Calculated properties

MACE-MPA-0+D3(BJ) (machine-learned potential) gives AlGa3N3P (Imm2, #44) (Cm atomic arrangement with 42% mixed pairs) a Hill-averaged shear modulus GH of 58.20 GPa, a VRH-averaged elastic modulus E of 149.4 GPa, a highest zone-center phonon frequency of the computed cell of 600.9 cm^-1, an energy difference ΔE with respect to the R3m ordered configuration of 12.69 meV atom⁻¹, a Voigt-Reuss-Hill Poisson ratio ν_VRH of 0.283 and an empirical Vickers hardness estimate of 8.788 GPa.
r²SCAN gives SrTlO3 (strontium thallium oxide) (Pm-3m, #221) a crystal density of 7.460 g/cm3, an average nearest-neighbor distance ⟨dNN⟩ of 2.290 Å, an a-axis lattice constant of 4.230 Å and an avg. NN distance at the Sr site (12 neighbors) of 2.991 Å.
GGA-PBEsol gives HfPdAu (I4mm) (remark: without LO-TO splitting) a highest phonon wavenumber at q = 0 (without LO–TO splitting) of 171 cm^-1.
GGA-PBEsol gives LaPb (I41/amd) a density of states within about 0.2 eV of the Fermi energy of 0.718 states/eV per atom and a ⟨vF⟩ of 5.194 10⁵ m/s.
r²SCAN gives Co2CrGe Heusler alloy a crystal density of 8.754 g/cm3, an average nearest-neighbor distance ⟨dNN⟩ of 2.463 Å, an a-axis lattice constant of 5.688 Å and an avg. NN distance at the Cr site (8 neighbors) of 2.463 Å.
HSE predicts that VAg6In intermetallic (P4/mmm, #123) (remark: not the ground state) has a net magnetization of 0.44 μ_B/atom.
GGA-PBEsol predicts that GeIr4La2Si3 (P-4m2, #115) (remark: doubtful) has a density of states within about 0.2 eV of the Fermi energy of 0.569 states/eV per atom.
MACE-MPA-0 (machine-learned potential) gives SrPbHf2O6 (strontium lead hafnium oxide) (Imm2, #44) (-1.5% equibiaxial strain in (100)) an atomic volume of 13.8 Å³ per atom.
PET-OMat-S (machine-learned potential) predicts that RuAl2 (Pnma) has a K0 of 158 GPa.
vdW-DF2 predicts that Fe2Co intermetallic (P-3m1, #164) (+2.4% equibiaxial strain in (0001)) has a density of states within about 0.2 eV of the Fermi energy of 0.575 states/eV per atom, a ⟨vF⟩ of 4.536 10⁵ m/s, a DOS spin polarization near EF of -50.81 % and a maximum atom-resolved spin moment of 2.579 Bohr magnetons.
PET-MAD-S 1.6+D3(BJ) (machine-learned potential) gives Cl2F3ISi (Cmce, #64) (under an applied pressure of 0.5 GPa) (remark: without LO-TO splitting) a highest phonon wavenumber at q = 0 (without LO–TO splitting) of 1018 cm^-1.
MACE-MPA-0 (machine-learned potential) gives YReCo4 intermetallic (F-43m, #216) (remark: without LO-TO splitting) a highest phonon wavenumber at q = 0 (without LO–TO splitting) of 263 cm^-1.
rVV10 gives Ca4PdCuZn2 intermetallic (P-6m2, #187) a single-crystal elastic constant C33 of 31.19 GPa, a single-crystal elastic constant C44 of 11.83 GPa and a Voigt-Reuss-Hill Poisson ratio ν_VRH of 0.327.
r²SCAN+D3(BJ) gives Ta4NbSe10 (Cm) an avg. NN distance at the Nb site (6 neighbors) of 2.610 Å.
r²SCAN gives Ba4Hg2AsP3 (P1) (P1 order with 44% unlike pairs) a harmonic average of the effective mass of holes over crystal directions of 0.298 m_0 and a relative energy vs. the Cm ordering with 44% heteroatomic pairs of 2.923 meV atom⁻¹.
r²SCAN predicts that Pb5S2SeTe2 (I4mm, #107) has an atomic volume of 31.3 Å³ per atom.
GGA-PBEsol predicts that Ba2SrRuO6 (R-3) has an a-axis lattice constant of 6.070 Å, a unit cell dimension c of 14.33 Å, a crystal density of 6.096 g/cm3 and an average nearest-neighbor distance ⟨dNN⟩ of 2.115 Å.
r²SCAN predicts that TaPd2Au intermetallic (R-3m, #166) has a single-crystal elastic constant C13 of 120.0 GPa, a single-crystal elastic constant C33 of 287.5 GPa, a single-crystal elastic constant C44 of 47.27 GPa, a Voigt-Reuss-Hill Poisson ratio ν_VRH of 0.372, a longitudinal sound velocity vl (polycrystalline) of 3.978 km s⁻¹ and a transverse elastic wave velocity in the polycrystal of 1.795 km s⁻¹.
GGA-PBEsol gives CdSeTeZn (R3m, #160) (fixed MgZnSeTe cell) (remark: without LO-TO splitting) a highest phonon wavenumber at q = 0 (without LO–TO splitting) of 192 cm^-1.
r²SCAN predicts that Ag2HgSe3SiTe (Cm, #8) (+0.75% equibiaxial strain in (010)) has an atomic volume of 27.3 Å³ per atom.
r²SCAN+D3(BJ) gives In2S3Sb2Te3 (P2/m, #10) an atomic volume of 27.4 Å³ per atom.
r²SCAN gives AlGa5N3Sb3 (Cm, #8) a density of states within about 0.4 eV of the Fermi energy of 0.198 states/eV per atom.
r²SCAN predicts that LaCuCdAs2 (lanthanum copper cadmium arsenide) (P3m1, #156) has an electron band mass of 0.28 m_0.
HSE gives Zr6Zn7 intermetallic (R-3m, #166) a density of states within about 0.4 eV of the Fermi energy of 0.727 states/eV per atom.
r²SCAN-L gives GeO3Sn (R-3, #148) (+2% [11-20] uniaxial strain) (remark: doubtful) an electron band mass of 0.91 m_0.
GGA-PBEsol gives a 2D sheet of CrPS4 an electron affinity of 5.03 eV.
HSE predicts that Zr3GeO8 (I-42m) (+3.6% shear strain between [001] and [110]) has an average nearest-neighbor distance ⟨dNN⟩ of 1.935 Å, a smallest first-neighbour distance of germanium of 1.769 Å and a maximum first-shell Ge–neighbour separation r_max of 1.772 Å.
TASK predicts that K2NiF4-type Ba2O4Sn (+2% [110] uniaxial strain) has an onset of the high-absorption region (α ≥ 10/μm) of 5.405 eV, a R(589 nm) of 9.327 %, a n at 589 nm of 1.879, an extinction coefficient k at 589 nm of 0.000, a n at 193 nm of 2.246 and an extinction coefficient k at 193 nm of 0.324.
HSE06+D3(BJ) predicts that C2N2S2 (P2_12_12_1, #19) (fixed C2N2Se2 cell) has a calculated bandgap energy of 3.85 eV.
r²SCAN predicts that Ta4Mo3 intermetallic (C2/m, #12) has a smallest first-neighbour distance of molybdenum of 2.732 Å and a maximum first-shell Mo–neighbour separation r_max of 2.838 Å.
r²SCAN+rVV10 gives MnAl2TiO6 (manganese aluminum titanium oxide) (R3, #146) (+1% equibiaxial strain in (0001)) (remark: not the ground state) an atomic volume of 9.5 Å³ per atom.
r²SCAN gives MoCoIrGe (molybdenum cobalt iridium germanide) (F-43m, #216) a single-crystal elastic constant C44 of 126.0 GPa, a Voigt-Reuss-Hill Poisson ratio ν_VRH of 0.354, a longitudinal sound velocity vl (polycrystalline) of 5.417 km s⁻¹, a transverse elastic wave velocity in the polycrystal of 2.577 km s⁻¹ and a θD from elastic constants of 364.2 K.